formula	system	method	remark	result
m-HfO2(001) on a-SiO2	Si atom (bonded to 4 O at 1.61 to 1.65 Å; 2.6 Å from the defect's centre; 1.2 Å into the amorphous SiO2 from the interface) at an O vacancy (charge +2; 0.6 Å into the amorphous SiO2 from the interface) in a stack	HSE06 ΔSCF	atoms' shifts narrowly missed their lab check; one small model of the interface; the frozen core made Si's shifts 12% too large in test molecules	EB − ⟨EB⟩ for Si 2p (average taken inside the amorphous SiO2 without the defect) 0.39 eV
SiO2 on Si(110)	Si atom (bonded to 3 Si at 2.35 to 2.41 Å; 2.1 Å from the defect's centre; 8.7 Å into the Si from the interface) at a Si vacancy (charge -1; spin moment 1 μB; 8.6 Å into the Si from the interface) in a stack	HSE06 ΔSCF	atoms' shifts narrowly missed their lab check; one small model of the interface; the mean of any spin-split line; the frozen core made Si's shifts 12% too large in test molecules	Si 2p binding energy shift with respect to the average in the interior of defect-free silicon -1.00 eV
SiO2 on Si0.75Ge0.25(110) strained to Si	Si atom (bonded to 1 F at 1.62 Å and 3 Si at 2.34 to 2.37 Å; bonded to the added F; 1.0 Å into the Si0.75Ge0.25 from the interface) at a Si dangling bond (backed by three Si, a centre of the Pb family) with added F (charge 0; 0.3 Å into the Si0.75Ge0.25 from the interface) in a stack	r2SCAN ΔSCF on HSE06 geometries	atoms' shifts narrowly missed their lab check; one small model of the interface; the frozen core made Si's shifts 12% too large in test molecules	Si 2p core-level shift (CLS) from the mean binding energy inside the Si0.75Ge0.25 in the absence of the defect 0.98 eV
SiO2 on the polar faces of 4H-SiC	Si atom (bonded to 3 C at 1.94 to 1.96 Å and 1 Si at 2.59 Å; 1.6 Å from the defect's centre; 0.5 Å into the 4H-SiC from the interface at the Si face (0001) of 4H-SiC) at an O vacancy with added F (charge -1; 0.8 Å into the amorphous SiO2 from the interface at the Si face (0001) of 4H-SiC) in a stack	r2SCAN ΔSCF on HSE06 geometries	atoms' shifts narrowly missed their lab check; one small model of the interface; the passivant doesn't stay bonded at the defect; the frozen core made Si's shifts 12% too large in test molecules	EB(Si 2p) − ⟨EB⟩(Si 2p inside defect-free 4H-SiC) -0.36 eV
Si4O5N2/Si(001) stack	Si atom (bonded to 1 H at 1.47 Å, 2 O at 1.64 to 1.68 Å and 1 N at 1.76 Å; bonded to the added H; 1.7 Å into the amorphous Si4O5N2 from the interface) at an O vacancy with added H (charge 0; spin moment 1 μB; 0.3 Å into the amorphous Si4O5N2 from the interface) in a stack	r2SCAN ΔSCF on HSE06 geometries	atoms' shifts narrowly missed their lab check; one small model of the interface; the mean of any spin-split line; the frozen core made Si's shifts 12% too large in test molecules; includes this model's interface dipole	Si 2p binding energy shift with respect to the average in the interior of defect-free silicon 3.39 eV
HfO2 on SiO2/Si(001)	Si atom (bonded to 1 O at 1.61 Å and 3 Si at 2.33 to 2.35 Å; bonded to the added O; 7.5 Å into the Si from the Si/SiO2 interface at the channel's upper face) at interstitial O (charge 0; 6.5 Å into the Si from the Si/SiO2 interface at the channel's upper face) in a stack	r2SCAN ΔSCF on HSE06 geometries	atoms' shifts narrowly missed their lab check; one small model of the interface; the frozen core made Si's shifts 12% too large in test molecules	EB(Si 2p, with defect) − EB(Si 2p, same atom without defect) 0.57 eV